DFT results

- formation of surface-bound Co(Me-amd) and CH<sub>3</sub>NC(CH<sub>3</sub>)NCH<sub>2</sub> species from adsorbed Co(CH<sub>3</sub>NC(CH<sub>3</sub>)NCH<sub>2</sub>)(Me-amd) on the Co/Si-terminated CoSi(100) facet, Me-amd: N,N'-dimethylacetamidinate: harmonic transition-state theory on optB88-vdW//rev-vdW-DF2 (remark: the same calculation in rev-vdW-DF2 missed its lab check on barriers; no saddle, and the path may rise further) log10 of the forward rate constant in s⁻¹ (200 °C) 8.5, log10 of the forward rate constant in s⁻¹ (300 °C) 9.2, log10 of the forward rate constant in s⁻¹ (400 °C) 9.8, log10 of the backward rate constant in s⁻¹ (300 °C, per site at unit coverages) 8.7